Calculated properties

crystal	functional	remark	reaction threshold energy from thermochemistry at 0 K [eV]
the gas-phase dissociative electron attachment e⁻ + Mg(vinyl)Cl → MgCl + C2H3⁻	B2GP-PLYP-D3(BJ)//ωB97X-D3(BJ)	not checked against measurements	2.40